Q: What does r2SCAN meta-GGA give for Gd3WO6(BO3) [P63]?
A: The sizes of spin moments (with spin-orbit coupling, Gd) is 6.83 μB and the net spin moment (with spin-orbit coupling) is 6.97 μB per formula unit.

Task: estimate the r2SCAN meta-GGA result for Sr2Ca [I4/mmm].
Answer: resistivity times mean free path along worst axis 25.4 ×10⁻¹⁶ Ω m² and spin polarisation of current 5 %

Task: estimate the r2SCAN+rVV10 result for C30H30Gd2N2O16 [P-1].
Answer: site moments (Gd) 6.89 μB

Q: What does HSE06 hybrid DFT give for Hf2TiPd4Sb4 [Pm]?
A: The sizes of the largest moments within atomic spheres (Ti) is 0.63 μB.

Q: What does r2SCAN + spin-orbit coupling give for MgSe [P63/m]?
A: The valence spin splitting is 0.00 meV, the valence spin splitting coefficient α is 0.00 eV Å, the conduction spin splitting is 0.00 meV and the conduction spin splitting coefficient α is 0.00 eV Å.

Task: estimate the r2SCAN meta-GGA result for Y3AgGa12 [P4/mmm].
Answer: resistivity times mean free path along worst axis 24.7 ×10⁻¹⁶ Ω m²

Q: What does r2SCAN meta-GGA give for HfCo12B6 [R-3m]?
A: The resistivity times mean free path along worst axis is 16.2 ×10⁻¹⁶ Ω m² and the spin polarisation of current is 45 %.

Q: What does r2SCAN meta-GGA give for Ca2Pd6Sn [C2/m]?
A: The volume is 19 Å³/atom.